DFT results

Cu (No. 225), Ru-P pair (Ru on Cu's site and P on Cu's site), 108-site supercell by r2SCAN (remark: not checked against measurements; only an order of magnitude, with no vibrational entropy) => equilibrium log₁₀[c_pair/(c1 c2)] in dilute solution at 100 °C (c1 and c2 for unpaired atoms, all concentrations per host atom) 6.1, equilibrium log₁₀[c_pair/(c1 c2)] in dilute solution at 400 °C (c1 and c2 for unpaired atoms, all concentrations per host atom) 3.9
amorphous-phase InGaZnO4, O atom (bonded to 1 In, 1 Ga and 2 Zn; 2.69 Å from the defect) at an O vacancy holding one H (charge -1; as H on metal; the missing O was bonded to 1 In and 3 Zn; nearest metals Zn at 1.7 Å, Zn at 1.9 Å, Zn at 2.6 Å, In at 3.1 Å and Ga at 3.3 Å) by r2SCAN (remark: such values missed their lab check; a learned potential made the glass; metals trap two of the electrons, and in HSE06 such forms are almost never as stable as charge +1) => ¹⁷O quadrupole coupling C_Q (eQV_zz/h) 2.70 MHz, quadrupole asymmetry parameter η 0.68
elementary step *Ru(tmm)(CO)2 → *Ru(CO)2 + *tmm over Ru(10-15), tmm: trimethylenemethane by optB88-vdW//rev-vdW-DF2 (remark: this method puts whole depositions too far uphill) => energy change of the surface reaction, each species adsorbed on its own -0.16 eV
gas-phase elimination of atomic chlorine from MoO2FCl⁺ yielding MoO2F⁺ by ωB97M-V//ωB97X-D3(BJ) (remark: not checked against measurements) => energy of dissociation at 0 K 1.93 eV
methyl-terminated OSG (SiCOH) with Me/Si ≈ 0.67 (Si27C18O45H54 cell), reaction Si-CH3 + HF → Si-F + CH4 of one molecule with one Si-CH3 bond, at one 1.84 Å bond picked for a low product, with the attacked Si bonded to 3 O and 1 C, and the leaving C to 3 H and 1 Si at angles of 107°, 112° and 113° to the bond by PBE0-D3(BJ) on r2SCAN+rVV10 geometries (remark: barely checked against measurements; the glass is a bond-switching model; probably about 0.2 eV too low, to judge by coupled cluster on molecules) => TS energy (relative to the isolated molecule and bare glass) 1.57 eV, reaction barrier measured from the molecule's most stable state beside the bond 1.75 eV
otherwise hydrogen-terminated Ge(001) 2x1 surface, reaction SiH3CH3(g) → SiH2CH3* + H* (dissociative adsorption) at the two atoms of one dimer (bare Ge and bare Ge), 2.56 nm² cell by transition-state theory on HSE06-D3(BJ)//r2SCAN+rVV10 (remark: r2SCAN+rVV10 missed its lab check on barriers) => log10(rate/s⁻¹) per free site from the gas at 1 Torr, 300 °C 0.6, log10(rate/s⁻¹) per free site from the gas at 1 Torr, 400 °C 0.9, log10(rate/s⁻¹) per free site from the gas at 1 Torr, 500 °C 1.0, log10[k(300 °C)/s⁻¹], starting from the adsorbed state 6.5, log10[k(400 °C)/s⁻¹], starting from the adsorbed state 7.4, log10[k(500 °C)/s⁻¹], starting from the adsorbed state 8.0
V_O in a-Ga-Zn-O (Ga:Zn = 1:2), 156-atom sample no. 6, Fermi level at the conduction band minimum, against ½O2 by DD-PBE0 (remark: a learned potential made the glass; not checked against measurements) => site-minimum formation energy, charge +2 4.68 eV
α-Al2O3 (R-3c), Sb on Al's site, net spin 1 μB at charge -3 and 0 μB at charge -4, in a metastable form at charge -3 by HISS (remark: one charge is never the lowest (negative U); an unsure charge correction; such values missed their lab check) => vertical absorption energy for exciting an electron from the defect at charge -4 to the conduction band 3.07 eV, vertical transition energy for radiative hole capture, initial charge state -4 6.38 eV, E_abs for hole photoemission to the valence band from q = -3 (vertical) 9.44 eV
near-interfacial V_O in an amorphous HfO2/In3GaZn2O8 bilayer, both layers amorphous, 2.9 Å into the amorphous In3GaZn2O8 from interface 1, total charge 0, reaction: the O vacancy + H2 → 2 H on its cations by HISS + transition-state theory with a kT/h prefactor (remark: one path at one site in one model; not checked against measurements) => log10(k_reverse [s⁻¹]) at 125 °C, incl. ZPE -4.2, log10(k_reverse [s⁻¹]) at 400 °C, incl. ZPE 3.0
W (Im-3m), Sn on W's site at the 1/2⟨111⟩ screw dislocation, Burgers vector 1/2⟨111⟩, line along ⟨111⟩, one defect per 8.2 Å of line by RPBE on PBEsol geometries (remark: the same calculation in r2SCAN missed its lab check) => dislocation binding energy Eb (Eb > 0 means attraction) 0.80 eV
bare molybdenum(110), phenol adsorbed, 1.12 nm² cell by r2SCAN+rVV10 => E_ads of the molecule (negative = bound) -3.00 eV
slab model of the cubic ZrO2 (100) surface (Fm-3m, free-standing, 2 cation layers), bare, held to its symmetry by r2SCAN+rVV10 (remark: not checked against measurements; keeps its phase only while its symmetry is held) => ECoN in cation layer 1 from the surface (mean of both sides) 5.9